| crystal | system | theory | remark | quadrupole coupling C_Q of ¹⁷O [MHz] |
|---|---|---|---|---|
| amorphous phase of InGaZnO4 (270 K/ps quench) | O atom (bonded to 2 In, 1 Ga and 1 Zn; 2.69 Å from the defect) at an O vacancy holding one H (charge -1; as H on metal; the missing O was bonded to 2 In and 1 Ga; nearest metals Ga at 1.6 Å, In at 2.1 Å, In at 2.7 Å, Ga at 3.5 Å and Ga at 3.6 Å) | HSE06 on r2SCAN geometries | such values missed their lab check; a learned potential made the glass; it may ionize in a larger cell; metals trap two of the electrons, and in HSE06 such forms are almost never as stable as charge +1 | 4.06 |